First-principles data

- Fe3Ni12Si (P4/mmm): DFT-r2SCAN resistivity times mean free path along worst axis 15.6 ×10⁻¹⁶ Ω m², spin polarisation of current 66 %
- BaAg2Al2 (I4/mmm): DFT-r2SCAN resistivity times mean free path along worst axis 26.0 ×10⁻¹⁶ Ω m²
- Sc4CuZn (P4/mmm): DFT-r2SCAN resistivity times mean free path along worst axis 24.0 ×10⁻¹⁶ Ω m², spin polarisation of current -20 %
- Sn2SbSe (P4mm): r²SCAN+rVV10 resistivity times mean free path along worst axis 39.0 ×10⁻¹⁶ Ω m²